perovskite NaTaO3, (001) film at +2% biaxial strain, space group P1
functional: r2SCAN+rVV10
remark: not checked against measurements
mean distance between sodium and its coordinating neighbours: 2.599 angstrom
minimum Na bond distance d_min: 2.379 angstrom
CN_eff(Na): 8.5
maximum atomic displacement of Na relative to its ideal position: 0.18 angstrom
mean distance between tantalum and its coordinating neighbours: 1.986 angstrom
minimum Ta bond distance d_min: 1.939 angstrom